orthorhombic Cu3As2 [Ibam, orthorhombic] by r2SCAN+rVV10 -> calculated bandgap 0.00 eV
ScSi [Pmmn] by r²SCAN -> volume 18.9 Å³/atom